Computed values

When As$_{3}$Fe$_{2}$Ge$_{5}$P$_{5}$Si$_{3}$ in P1 is calculated with r²SCAN (remark: doubtful), the m$_{e}$* is 0.40 m₀.

When a lithium substitutional on tin (Li$_{Sn}$) in D019 Ni$_{3}$Sn (1 out of 6) is calculated with r²SCAN, the energy of substitution is 1.11 eV.

We ran vdW-DF2 on the (110) surface of Ti4FeRh in P4/mmm (8.5 Å film) and found that its density of states within about 0.2 eV of the Fermi energy is 1.114 states/eV per atom.

We ran mBEEF on Rh$_{5}$Ti$_{6}$V in C2/m and found that its density of states within about 0.4 eV of the Fermi energy is 0.850 states/eV per atom.

When Fe$_{2}$Ir$_{3}$Ni$_{2}$ in Cmcm is calculated with PET-OMat-S (machine-learned potential), the cell volume per atom is 12.8 Å³ per atom.

When Pb2SnSTe2 in I4/mmm is calculated with r²SCAN, the cell volume per atom is 31.8 Å³ per atom.

When GaInSSe in Cm is calculated with rev-vdW-DF2, the cell volume per atom is 24.0 Å³ per atom.

We ran PBEsol on As$_{2}$BaSe$_{6}$Te$_{2}$ in P$\bar{1}$ (remark: without LO-TO splitting) and found that its highest optical phonon frequency at Γ is 259 cm⁻¹.

We ran r²SCAN on neutral hydrogen at an interstitial site (H$_{i}$) in Br$_{4}$CaTl$_{2}$ in P$\bar{1}$ (35-atom supercell) (remark: doubtful: the moment doesn't fit the electron count, so bands are partly filled on this k-mesh) and found that its net spin magnetic moment per cell is 0.766 Bohr magnetons and its maximum local spin moment is 0.084 Bohr magnetons.

When neutral antisite indium on the zinc sublattice (In$_{Zn}$) in In$_{5}$Rh$_{2}$Zn in P4$_{2}$/m (32-atom supercell) is calculated with r²SCAN, the mean radial shift ⟨Δr⟩ of the defect's first neighbours (negative if inward) is 0.045 angstrom and the maximum host-atom displacement Δr$_{max}$ is 0.143 angstrom.

We ran HSE12 on the (11$\bar{2}$0) surface of BaOSZn in P3m1 (4.0 Å slab) and found that its calculated E$_{g}$ (direct) is 3.956 eV.

We ran r²SCAN on an indium substitutional on mercury (In$_{Hg}$) (site 4 of 4) in Hg$_{3}$Se$_{2}$Te in Pmm2 (1 out of 12) (remark: doubtful) and found that its energy of substitution is -0.63 eV.

When the (001) surface of PtU in Cmcm (6.0 Å slab) is calculated with LDA, the density of states within about 0.2 eV of the Fermi energy is 2.645 states/eV per atom, the spin polarisation of the electronic states near the Fermi level is 33.21 % and the maximum local spin moment is 1.186 Bohr magnetons.

We ran r2SCAN+SOC on the (100) surface of Al$_{2}$GeMgN$_{4}$ in I$\bar{4}$2m (6.8 Å slab) (remark: doubtful: it includes the strain energy of another functional's geometry) and found that its γ$_{surf}$ is 3.83 J/m2.

We ran r²SCAN on a neutral H interstitial in Hf6N5 in C2/m (33-atom cell, N-rich) and found that its formation energy E$_{f}$ is -0.19 eV.

We ran r²SCAN on the (001) surface of CaAlF6 in Fm-3m (8.1 Å film) and found that its density of states within about 0.2 eV of the Fermi energy is 1.704 states/eV per atom.

We ran HSE06 on Cr$_{3}$MoTi$_{2}$ in P4/mmm (remark: doubtful: a missing or small moment may come from starting with too little spin, or none) and found that its cell volume per atom is 13.4 Å³ per atom.

We ran LAK on a bismuth substitutional on magnesium (Bi$_{Mg}$) (4-fold site) in Mg$_{4}$RbSb$_{3}$ in R$\bar{3}$m (1 out of 16) and found that its net spin magnetic moment per cell is 1 Bohr magnetons and its maximum local spin moment is 0.403 Bohr magnetons.

When the (100) surface of Pd$_{2}$Y$_{3}$ in P4/mbm (15.4 Å slab) is calculated with HISS (remark: doubtful: it includes the strain energy of another functional's geometry), the γ$_{surf}$ is 1.20 J/m2.

We ran HISS+SOC on the (001) surface of F$_{5}$Rb$_{2}$Sb in Cmcm (13.6 Å slab) and found that its ionization potential is 7.43 eV.

We ran PET-OMAD-S (machine-learned potential) on the (100) surface of TiVW in P4/nmm (10.8 Å slab) and found that its γ$_{surf}$ is 2.64 J/m2.

We ran r²SCAN on the (110) surface of AgPdZr in I4mm (4.9 Å slab) and found that its density of states within about 0.2 eV of the Fermi energy is 0.776 states/eV per atom.

When a sheet of CuC4N2H4Cl2 in C2/m (2 layers) is calculated with HISS, the calculated band gap E$_{g}$ is 3.66 eV.

When a zinc substitutional on sulfur (Zn$_{S}$) (3-fold site) in AsS$_{2}$Sb$_{2}$ in C2/m (12.5% Zn-doped) is calculated with GW (G₀W₀@r2SCAN), the calculated largest gap near E$_{F}$ is 0.833 eV and the calculated occupied-unoccupied gap is 0.833 eV.